First-principles data

According to PBEsol+D3(BJ), monoclinic BaBi₂S₂O₄ (C2) has an atomic volume of 19.9 A^3/atom.

According to r2SCAN+rVV10, rhombohedral CaNaSCl (R3m) has a calculated band gap of 3.75 eV.

At the MS-PBEl level, orthorhombic HfTaNbC₂ (Imm2) (remark: doubtful: it includes the strain energy of another functional's geometry) shows a ΔEf of -0.69 eV atom⁻¹.

At the r2SCAN level, tetragonal ScTiP₂ (I4₁/amd) shows a ΔEf of -1.44 eV atom⁻¹.